First-principles data

Q: What does DFT-r2SCAN give for a random alloy of CaZn1.2Pt3.8 (P6/mmm)?
A: The mixing enthalpy is -182.6 meV atom⁻¹, the solid-solution interaction parameter W is -1.201 eV per shared site, the density ρ is 13.35 g/cm3 and the relative volume deviation from Vegard's law is -0.2 %.

Task: estimate the DFT-r2SCAN result for the random-alloy phase of Cu$_{3}$As$_{0.75}$Sb$_{0.25}$Se$_{4}$ (No. 121).
Answer: mixing enthalpy 1.2 meV atom⁻¹, solid-solution interaction parameter W 0.049 eV per shared site, density ρ 5.67 g/cm3 and relative volume deviation from Vegard's law 0.1 %

Q: What does DFT-r2SCAN give for a random alloy of Y3.833In2.167WO12 (R-3)?
A: The mixing enthalpy is 11.4 meV atom⁻¹, the solid-solution interaction parameter W is 0.156 eV per shared site, the density ρ is 6.42 g/cm3 and the relative volume deviation from Vegard's law is 0.7 %.

Task: estimate the DFT-r2SCAN result for a random alloy of Y6W0.75Te0.25O12 (R-3).
Answer: mixing enthalpy 0.0 meV atom⁻¹, solid-solution interaction parameter W 0.003 eV per shared site, density ρ 5.79 g/cm3 and relative volume deviation from Vegard's law 0.0 %

Task: estimate the DFT-r2SCAN result for the random-alloy phase of Cu$_{2}$Zn$_{0.625}$Mg$_{0.375}$SiS$_{4}$ (No. 31).
Answer: mixing enthalpy 1.3 meV atom⁻¹, solid-solution interaction parameter W 0.043 eV per shared site, density ρ 3.81 g/cm3 and relative volume deviation from Vegard's law 0.0 %

Task: estimate the DFT-r2SCAN result for a random alloy of Bi2O2.25S0.75 (P21/c) (remark: The cell didn't keep the structure that is given, since its atoms moved up to 1.2 Å from their sites, so its values are those of a distorted form).
Answer: mixing enthalpy 63.4 meV atom⁻¹, solid-solution interaction parameter W 0.563 eV per shared site, density ρ 7.89 g/cm3 and relative volume deviation from Vegard's law 5.8 %

Task: estimate the r2SCAN+rVV10 result for the random-alloy phase of HgCdTe (Hg fraction 0.114) (No. 216).
Answer: mixing enthalpy 1.5 meV atom⁻¹, solid-solution interaction parameter W 0.029 eV per shared site, density ρ 6.00 g/cm3 and relative volume deviation from Vegard's law -0.1 %

Q: What does r2SCAN+rVV10 give for the random-alloy phase of (V$_{0.75}$Mn$_{0.25}$)$_{2}$O$_{5}$ (No. 59)?
A: The mixing enthalpy is 7.7 meV atom⁻¹, the solid-solution interaction parameter W is 0.144 eV per shared site, the density ρ is 3.55 g/cm3 and the relative volume deviation from Vegard's law is -0.2 %.

Task: estimate the DFT-r2SCAN result for a random alloy of AgIn0.733Sc0.267O2 (R-3m).
Answer: mixing enthalpy 12.2 meV atom⁻¹, solid-solution interaction parameter W 0.250 eV per shared site, density ρ 6.75 g/cm3 and relative volume deviation from Vegard's law 0.2 %

Q: What does DFT-r2SCAN give for a random alloy of Al0.25Ga0.75N (P63mc)?
A: The mixing enthalpy is 3.0 meV atom⁻¹, the solid-solution interaction parameter W is 0.032 eV per shared site, the density ρ is 5.45 g/cm3 and the relative volume deviation from Vegard's law is 0.0 %.

Q: What does r2SCAN+rVV10 give for the random-alloy phase of Sn$_{0.938}$Mn$_{0.062}$S (No. 62)?
A: The mixing enthalpy is 27.7 meV atom⁻¹, the solid-solution interaction parameter W is 0.946 eV per shared site, the net spin magnetization is 0.00 μB per atom, the density ρ is 5.01 g/cm3 and the relative volume deviation from Vegard's law is 1.2 %.

Q: What does r2SCAN+rVV10 give for a random alloy of Hf0.733Ti0.267S3 (P21/m)?
A: The mixing enthalpy is 5.4 meV atom⁻¹, the solid-solution interaction parameter W is 0.110 eV per shared site, the density ρ is 4.98 g/cm3 and the relative volume deviation from Vegard's law is 0.4 %.